DFT results

We ran PBE on the Pd(Co) defect in CaAgCoAs2 (I-4m2) (on 1 of 6 sublattice sites) and found that its DOS near E_F (about ±0.4 eV) is 0.629 states/eV per atom, its spin polarization around the Fermi energy is -9.86 %, its total spin magnetic moment of the cell is 1.294 μB and its largest atomic spin magnetic moment is 1.242 μB.
When a neutral Ta-on-Mo antisite (site 1 of 2) in TaMo3S8 (P-6m2) (36-atom cell) is calculated with PBE+D3(BJ), the DOS near E_F (about ±0.4 eV) is 0.254 states/eV per atom.
When TaMoSe3Te (P3m1) is calculated with MS2 (remark: doubtful), the DOS near E_F (about ±0.4 eV) is 0.439 states/eV per atom.
When the V(W)[0] defect (site 1 of 2) in ordered Ta0.5Nb0.5WC2 (P3m1) (periodic cell with 32 atoms) is calculated with PBEsol, the DOS near E_F (about ±0.4 eV) is 0.230 states/eV per atom.